Cd4ZnS4Te (I-4m2, no. 119)
functional: PET-OMat-S (machine-learned potential)
enthalpy of formation: -0.6 eV/atom